Calculated properties

Q: What does PBEsol give for Hf₄SiGe₃O₁₆ [P4̄3m, No. 215] (remark: doubtful: it includes the strain energy of another functional's geometry)?
A: The energy of mixing ΔE_mix (reference states: HfSiO₄ and HfGeO₄, both in space group F4̄3m) is 1.721 meV/atom.

Task: estimate the r2SCAN result for Hf2SiGeO8 [P-4m2] (remark: doubtful: it includes the strain energy of another functional's geometry).
Answer: energy of mixing ΔE_mix (reference states: HfSiO₄ and HfGeO₄, both in space group F4̄3m) 2.881 meV/atom